First-principles data

Within r2SCAN+rVV10 with PBEsol's Born charges and ε∞, perovskite BaTiO3:Y,F (1 Y_Ti + 1 F_O per 8 f.u.) (stress-free P1 cell, most stable ordering found, pseudocubic frame with a ≤ b ≤ c, single-domain state at 0 K, strain held fixed) (remark: this method missed its lab check; the cell is polar, so this may be a frozen ferroelectric's response) is found to have a static εr along c of 26.1.